{"formula": "orthorhombic LaCuMg2S4", "sg": "Cmcm, orthorhombic", "xc": "r2SCAN", "principal EFG component Vzz at the La site [×10²¹ V/m²]": -8.39, "La-site field-gradient asymmetry parameter": 0.57, "magnitude of the La quadrupole coupling constant [MHz]": 41.8, "highest pure quadrupole resonance frequency of lanthanum [MHz]": 8.65, "principal EFG component Vzz at the Cu site [×10²¹ V/m²]": 1.09, "Cu-site field-gradient asymmetry parameter": 0.63}
{"formula": "orthorhombic ZrTa2Ga", "sg": "Cmcm, orthorhombic", "xc": "r2SCAN", "principal EFG component Vzz at the Zr site [×10²¹ V/m²]": 6.29, "Zr-site field-gradient asymmetry parameter": 0.13, "magnitude of the Zr quadrupole coupling constant [MHz]": 26.8, "highest pure quadrupole resonance frequency of zirconium [MHz]": 8.00, "principal EFG component Vzz at the Ga site [×10²¹ V/m²]": 5.15, "Ga-site field-gradient asymmetry parameter": 0.40}
{"formula": "TaNb6Ga", "sg": "Pm-3", "xc": "r2SCAN", "principal EFG component Vzz at the Ta site [×10²¹ V/m²]": 0.00, "principal EFG component Vzz at the Nb site [×10²¹ V/m²]": 12.6, "Nb-site field-gradient asymmetry parameter": 0.75, "magnitude of the Nb quadrupole coupling constant [MHz]": 97.4, "highest pure quadrupole resonance frequency of niobium [MHz]": 15.5, "principal EFG component Vzz at the Ga site [×10²¹ V/m²]": 0.00}
{"formula": "CaMgCu2Si2", "sg": "P-3m1", "xc": "r2SCAN", "principal EFG component Vzz at the Si site [×10²¹ V/m²]": 4.35, "Si-site field-gradient asymmetry parameter": 0.00}
{"formula": "trigonal KCrTeO6", "sg": "P312, trigonal", "xc": "r2SCAN", "principal EFG component Vzz at the K site [×10²¹ V/m²]": -1.21, "K-site field-gradient asymmetry parameter": 0.01, "magnitude of the K quadrupole coupling constant [MHz]": 1.77, "highest pure quadrupole resonance frequency of potassium [MHz]": 0.885, "principal EFG component Vzz at the Cr site [×10²¹ V/m²]": -11.6, "Cr-site field-gradient asymmetry parameter": 0.03}
{"formula": "tetragonal CrSnSeF2", "sg": "P4/mmm, tetragonal", "xc": "r2SCAN", "principal EFG component Vzz at the F site [×10²¹ V/m²]": 11.1, "F-site field-gradient asymmetry parameter": 0.04}
{"formula": "orthorhombic LiH2AsO4", "sg": "Pna21, orthorhombic", "xc": "r2SCAN", "principal EFG component Vzz at the Li site [×10²¹ V/m²]": -0.079, "Li-site field-gradient asymmetry parameter": 0.13, "magnitude of the Li quadrupole coupling constant [MHz]": 0.076, "highest pure quadrupole resonance frequency of lithium [MHz]": 0.038, "principal EFG component Vzz at the As site [×10²¹ V/m²]": -8.94, "As-site field-gradient asymmetry parameter": 0.63}
{"formula": "monoclinic MgAu2Sn", "sg": "Pm, monoclinic", "xc": "r2SCAN", "principal EFG component Vzz at the Mg site [×10²¹ V/m²]": 0.22, "Mg-site field-gradient asymmetry parameter": 0.70, "magnitude of the Mg quadrupole coupling constant [MHz]": 1.04, "highest pure quadrupole resonance frequency of magnesium [MHz]": 0.290, "principal EFG component Vzz at the Sn site [×10²¹ V/m²]": 8.80, "Sn-site field-gradient asymmetry parameter": 0.35}
{"formula": "orthorhombic C3H7MnNO7", "sg": "P212121, orthorhombic", "xc": "r2SCAN+U+rVV10", "principal EFG component Vzz at the N site [×10²¹ V/m²]": 8.89, "N-site field-gradient asymmetry parameter": 0.14, "magnitude of the N quadrupole coupling constant [MHz]": 4.39, "highest pure quadrupole resonance frequency of nitrogen [MHz]": 3.45, "principal EFG component Vzz at the Mn site [×10²¹ V/m²]": -1.23, "Mn-site field-gradient asymmetry parameter": 0.49}
{"formula": "ZrMn2Al5", "sg": "I4/mmm", "xc": "r2SCAN", "principal EFG component Vzz at the Zr site [×10²¹ V/m²]": 0.26, "Zr-site field-gradient asymmetry parameter": 0.00, "magnitude of the Zr quadrupole coupling constant [MHz]": 1.09, "highest pure quadrupole resonance frequency of zirconium [MHz]": 0.328, "principal EFG component Vzz at the Mn site [×10²¹ V/m²]": 2.79, "Mn-site field-gradient asymmetry parameter": 0.00}
{"formula": "tetragonal LaY2ZrO", "sg": "P4/mmm, tetragonal", "xc": "r2SCAN", "principal EFG component Vzz at the Zr site [×10²¹ V/m²]": -9.00, "Zr-site field-gradient asymmetry parameter": 0.00, "magnitude of the Zr quadrupole coupling constant [MHz]": 38.3, "highest pure quadrupole resonance frequency of zirconium [MHz]": 11.5, "principal EFG component Vzz at the O site [×10²¹ V/m²]": 0.78, "O-site field-gradient asymmetry parameter": 0.00}
{"formula": "orthorhombic Zr4SnC2", "sg": "Cmcm, orthorhombic", "xc": "r2SCAN", "principal EFG component Vzz at the Sn site [×10²¹ V/m²]": 10.2, "Sn-site field-gradient asymmetry parameter": 0.14, "principal EFG component Vzz at the C site [×10²¹ V/m²]": -0.38, "C-site field-gradient asymmetry parameter": 0.32}